Relaxed structures from a DFT study of these cases:
- a 2-atom Fe cluster on Pt(111)
- a single Fe adatom on Pt(111)
- a 3-atom Fe cluster on Pt(111)
- a 4-atom Fe cluster on Pt(111)
- a 5-atom Fe cluster on Pt(111)
- a 6-atom Fe cluster on Pt(111)

They can include metastable forms and reference structures, such as a clean host or a free molecule. Learned potentials proposed many of the starting structures, and made any amorphous part.

A slab (Fe6Pt64, net moment 22.7 μB), relaxed in RPBE with the first 32 atoms held:
70
Lattice="11.2939 0 0 5.6469 9.7808 0 0 0 25.7336" pbc="T T F"
Pt 1.412 0.815 2.034
Pt 4.235 0.815 2.034
Pt 7.059 0.815 2.034
Pt 9.883 0.815 2.034
Pt 2.824 3.26 2.034
Pt 5.647 3.26 2.034
Pt 8.471 3.26 2.034
Pt 11.294 3.26 2.034
Pt 4.235 5.705 2.034
Pt 7.059 5.705 2.034
Pt 9.883 5.705 2.034
Pt 12.706 5.705 2.034
Pt 5.647 8.15 2.034
Pt 8.471 8.15 2.034
Pt 11.294 8.15 2.034
Pt 14.117 8.15 2.034
Pt 2.824 1.631 4.339
Pt 5.647 1.631 4.339
Pt 8.471 1.631 4.339
Pt 11.294 1.631 4.339
Pt 4.235 4.076 4.339
Pt 7.059 4.076 4.339
Pt 9.883 4.076 4.339
Pt 12.706 4.076 4.339
Pt 5.647 6.521 4.339
Pt 8.471 6.521 4.339
Pt 11.294 6.521 4.339
Pt 14.117 6.521 4.339
Pt 7.059 8.966 4.339
Pt 9.883 8.966 4.339
Pt 12.706 8.966 4.339
Pt 15.529 8.966 4.339
Pt 0.009 0.003 6.648
Pt 2.815 0.003 6.648
Pt 5.64 0.004 6.61
Pt 8.478 0.004 6.61
Pt 5.628 4.877 6.627
Pt 8.49 4.877 6.627
Pt 4.245 7.324 6.649
Pt 9.873 7.324 6.649
Pt 12.706 7.323 6.611
Pt 7.059 7.35 6.624
Pt 1.412 2.442 6.666
Pt 4.23 2.452 6.653
Pt 7.059 2.46 6.662
Pt 9.888 2.452 6.653
Pt 2.826 4.875 6.651
Pt 11.292 4.875 6.651
Pt 7.059 5.68 8.846
Pt 7.059 0.758 8.95
Pt 11.332 8.172 8.947
Pt 14.08 8.172 8.947
Pt 4.238 0.809 8.963
Pt 9.88 0.809 8.963
Pt 12.706 5.698 8.956
Pt 4.176 5.779 9.038
Pt 9.942 5.779 9.038
Pt 5.579 8.186 9.028
Pt 8.539 8.186 9.028
Pt 1.412 0.815 9.085
Pt 2.792 3.225 9.074
Pt 5.673 3.163 9.062
Pt 8.445 3.163 9.061
Pt 11.326 3.225 9.075
Fe 4.321 4.149 10.866
Fe 9.797 4.149 10.866
Fe 7.059 4.292 10.99
Fe 5.817 6.489 10.971
Fe 8.3 6.489 10.971
Fe 7.059 8.701 10.969

A slab (Fe6Pt64, net moment 22.2 μB), relaxed in RPBE with the first 32 atoms held:
70
Lattice="11.2939 0 0 5.6469 9.7808 0 0 0 25.7336" pbc="T T F"
Pt 1.412 0.815 2.034
Pt 4.235 0.815 2.034
Pt 7.059 0.815 2.034
Pt 9.883 0.815 2.034
Pt 2.824 3.26 2.034
Pt 5.647 3.26 2.034
Pt 8.471 3.26 2.034
Pt 11.294 3.26 2.034
Pt 4.235 5.705 2.034
Pt 7.059 5.705 2.034
Pt 9.883 5.705 2.034
Pt 12.706 5.705 2.034
Pt 5.647 8.15 2.034
Pt 8.471 8.15 2.034
Pt 11.294 8.15 2.034
Pt 14.117 8.15 2.034
Pt 2.824 1.631 4.339
Pt 5.647 1.631 4.339
Pt 8.471 1.631 4.339
Pt 11.294 1.631 4.339
Pt 4.235 4.076 4.339
Pt 7.059 4.076 4.339
Pt 9.883 4.076 4.339
Pt 12.706 4.076 4.339
Pt 5.647 6.521 4.339
Pt 8.471 6.521 4.339
Pt 11.294 6.521 4.339
Pt 14.117 6.521 4.339
Pt 7.059 8.966 4.339
Pt 9.883 8.966 4.339
Pt 12.706 8.966 4.339
Pt 15.529 8.966 4.339
Pt 1.419 2.46 6.602
Pt 9.868 2.454 6.634
Pt 2.826 4.885 6.637
Pt 5.653 4.888 6.626
Pt 11.277 4.925 6.616
Pt 4.242 7.338 6.637
Pt 12.694 7.343 6.615
Pt 5.639 9.768 6.602
Pt 8.489 9.771 6.636
Pt 14.08 9.78 6.617
Pt 5.64 0.022 6.66
Pt 4.233 2.439 6.657
Pt 7.067 2.45 6.673
Pt 8.471 4.882 6.673
Pt 7.064 7.342 6.656
Pt 9.861 7.332 6.66
Pt 9.837 0.744 8.874
Pt 1.39 0.829 8.857
Pt 11.334 3.337 8.874
Pt 5.626 3.272 8.976
Pt 4.232 5.708 8.966
Pt 7.039 5.72 8.976
Pt 12.717 5.748 8.958
Pt 14.088 8.121 8.958
Pt 11.288 8.156 8.96
Pt 4.274 0.83 9.077
Pt 7.033 0.812 9.095
Pt 2.869 3.302 9.054
Pt 8.41 3.296 9.105
Pt 9.873 5.731 9.095
Pt 5.635 8.092 9.054
Pt 8.478 8.111 9.077
Fe 2.6 0.13 10.898
Fe 11.248 0.145 10.911
Fe 8.784 1.561 10.945
Fe 12.557 2.413 10.911
Fe 10.1 3.839 10.945
Fe 10.678 1.986 12.401
